Calculated properties

Q: What does DD-PBE0 on HSE06 geometries give for Ga on As's site next to Si on As's site in zinc-blende GaAs in F-43m (charge +1, spin 1, about Cs symmetry) (remark: the ground state is unsure)?
A: The net spin on all the As atoms is 0.80 electrons, the net spin on all the Ga atoms is 1.19 electrons and the net spin on all the Si atoms is 0.01 electrons.

Q: What does PBEsol on HSE06 geometries give for As on N's site next to Fe on Ga's site in wurtzite GaN in P63mc (charge +2, spin 5/2, about Cs symmetry) (remark: a state with opposed spins is lower; not HSE06's ground state; not a gapped ground state in this method)?
A: The net spin on all the As atoms is 0.17 electrons, the net spin on all the Fe atoms is 3.15 electrons, the net spin on all the Ga atoms is 0.23 electrons and the net spin on all the N atoms is 1.45 electrons.

Task: estimate the DD-PBE0 on HSE06 geometries result for an As–Mg defect pair (As_Si–Mg_Si) in 4H-CSi in P6₃mc, hexagonal (4H host, +1 charge state, spin-1 center at hexagonal and quasi-cubic Si sites, symmetry close to Cs).
Answer: net spin on all the As atoms 0.00 electrons, net spin on all the C atoms 1.83 electrons, net spin on all the Mg atoms 0.10 electrons and net spin on all the Si atoms 0.07 electrons

Q: What does PBEsol on HSE06 geometries give for an As–vacancy defect pair (As_Ge–V_O) in argutite (GeO₂) (charge state 0, total spin 1/2, point group approx. Cs) (remark: this charge is never the stable one)?
A: The net spin on all the As atoms is 0.09 electrons, the net spin on all the Ge atoms is 0.41 electrons and the net spin on all the O atoms is 0.50 electrons.